Calculated properties

crystal & space group & system & functional & theoretical gap between filled and empty levels [eV] & net spin moment of the cell [μB] & largest spin moment on one atom [μB] \\
\hline
indium chromium oxide (InCrO2) & R-3m, No. 166 & Ni_Cr defect, 1 in 7 & hybrid DFT (HSE06) & 0.000 & 19 & 2.873 \\
B20 RuGe & P213, No. 198 & Cr_Ru defect, 1 in 16 & hybrid DFT (HSE06) & 0.000 & 2 & 3.311 \\